Calculated properties

When holes in defect chalcopyrite ZnGa2S4 (I-4, tetragonal) is calculated with HSE06 + spin-orbit coupling, the Seebeck coefficient S at T = 600 K and doping concentration 1e+18 cm⁻³ is 728 μV/K, the Seebeck coefficient S at T = 600 K and doping concentration 1e+19 cm⁻³ is 530 μV/K, the Seebeck coefficient S at T = 600 K and doping concentration 1e+20 cm⁻³ is 334 μV/K and the Seebeck coefficient S at T = 600 K and doping concentration 1e+21 cm⁻³ is 156 μV/K.
We ran r2SCAN + spin-orbit coupling on holes in orthorhombic Rb2Pt3S4 (Fmmm, orthorhombic) and found that its Seebeck coefficient S at T = 600 K and doping concentration 1e+18 cm⁻³ is 666 μV/K, its Seebeck coefficient S at T = 600 K and doping concentration 1e+19 cm⁻³ is 468 μV/K, its Seebeck coefficient S at T = 600 K and doping concentration 1e+20 cm⁻³ is 278 μV/K and its Seebeck coefficient S at T = 600 K and doping concentration 1e+21 cm⁻³ is 118 μV/K.
We ran HSE06 + spin-orbit coupling on holes in monoclinic Ag2TeSe (Cm, monoclinic) and found that its Seebeck coefficient S at T = 600 K and doping concentration 1e+18 cm⁻³ is -20 μV/K, its Seebeck coefficient S at T = 600 K and doping concentration 1e+19 cm⁻³ is -20 μV/K, its Seebeck coefficient S at T = 600 K and doping concentration 1e+20 cm⁻³ is -19 μV/K and its Seebeck coefficient S at T = 600 K and doping concentration 1e+21 cm⁻³ is 17 μV/K.
We ran HSE06 + spin-orbit coupling on conduction electrons in monoclinic CaScO(AsO4) (C2/c, monoclinic) and found that its Seebeck coefficient S at T = 600 K and doping concentration 1e+18 cm⁻³ is -492 μV/K, its Seebeck coefficient S at T = 600 K and doping concentration 1e+19 cm⁻³ is -297 μV/K and its Seebeck coefficient S at T = 600 K and doping concentration 1e+20 cm⁻³ is -124 μV/K.